{"compound": "the gas-phase dissociation RuCp(allyl)(CO)⁻ (rearranged) → Ru(allyl)(CO)⁻ + Cp", "method": "ωB97M-V//ωB97X-D3(BJ)", "remark": "not checked against measurements; a ground state's spin is unsure; the ion is at best metastable", "E_diss at 0 K [eV]": 3.35}
{"compound": "Σ7 (41-50)[0001] symmetric tilt grain boundary in hcp Zr", "method": "RPBE", "remark": "not checked against measurements; a lower structure may exist; the work of separation may be too high; may not be converged; the cut leaves faces that lie above the crystal's plain ones; may depend on the cell's size; the boundary is a wide layer", "work of separation [J m⁻²]": 2.92}
{"compound": "amorphous In-Ga-Zn oxide (In:Ga:Zn = 1:3:2)", "system": "O atom (neighbours Ga at 1.89 Å (which has 3 O), Zn at 2.02 Å (4 O), Zn at 2.04 Å (4 O), In at 2.26 Å (6 O); 2.75 Å from the defect) at interstitial H (charge -1; as H on metal; nearest metals Ga at 1.6 Å, Ga at 2.5 Å, Zn at 2.8 Å, Zn at 2.9 Å and Zn at 3.4 Å)", "method": "LAK on r²SCAN geometries", "remark": "such values missed their lab check; a learned potential made the glass; usually not the lowest form at this charge; includes a lasting rearrangement of the glass; the sign means little, as η is near 1", "¹⁷O QCC (C_Q) [MHz]": 2.59, "quadrupolar asymmetry parameter η_Q": 0.90}
{"compound": "zinc-blende boron phosphide", "system": "Mg_B", "method": "r²SCAN with HSE06 band edges", "remark": "this method missed its lab check on levels", "zero-phonon line for electron capture in charge state 0 [eV]": 1.19, "relaxation energy for electron capture in charge state 0 [eV]": 0.11, "mean phonon energy E_ph for capture of an electron by the 0 charge state [meV]": 83, "lower limit on the Huang–Rhys factor for electron capture by a center of charge 0": 1.4, "classical energy barrier to non-radiative electron capture by the defect in charge state 0 [eV]": 2.51, "free-to-bound emission linewidth at 300 K (electron capture in charge state 0) [eV]": 0.24}